Computed values

the aqueous cleavage of the Si-Si bond of SiH(OSiH3)(SiH3)-SiH3 (a cluster model of silicon's native oxide) by F⁻ with NH4⁺ (3 further explicit waters, etchant at 1 mol/L, its parts already together, associative path) was studied in ωB97M-V/C-PCM//B3LYP-D4 (remark: this method missed its lab check), where its ΔG‡ at 25 °C (maximum rise in G from the reactants or any prior minimum) equals 77.0 kJ mol⁻¹ and its log10 of the Eyring rate constant per bond (s⁻¹) at 25 °C and 1 M preassociated etchant equals -0.7.